Calculated properties

At the r2SCAN+U level, the (1 -1 0) face of SnMnF4 [P-1, triclinic] (terminated by a half-occupied layer of Sn2F2 over F, from the bulk band edges) shows an electron affinity of 2.68 eV. At the HSE06 level, the (101) surface of B2S3 [P21/c] (ending in S (out of BS) over B (out of BS), S, BS, B4S6, BS, S, BS, BS and S, from the bulk band edges) shows an electron affinity of 4.01 eV. At the HSE06 level, the (0 1 0) face of NbSbF10 [P-1, triclinic] (terminated by F over F and F, from the bulk band edges) shows an electron affinity of 5.10 eV. According to HSE06, the (2 1 0) face of In2BaAs2 [P2/m, monoclinic] (terminated by In over 2 In, from the bulk band edges) has an electron affinity of 2.90 eV. According to r²SCAN, the (1 0 0) face of Ti3ZrSr4O12 [P4/mmm, tetragonal] (terminated by Sr4O4 over ZrTi3O8, from the bulk band edges) has an electron affinity of 1.79 eV. According to HSE06, the (10-14) face of NdNaS2 [R-3m, rhombohedral] (terminated by NdNaS2 over NdNaS2, from the bulk band edges) (remark: 4f levels left out) has an electron affinity of 2.65 eV. At the HSE06 level, the (1 0 1) face of Ba4P2O [I4/mmm, tetragonal] (terminated by Ba over P, from the bulk band edges) shows an electron affinity of 1.05 eV. At the HSE06 level, the (0 1 0) face of Ca3SiO [Pnma, orthorhombic] (terminated by a half-occupied layer of Ca over O, from the bulk band edges) (remark: The ionisation energy lies outside the usual range, so it may be wrong) shows an electron affinity of 1.00 eV.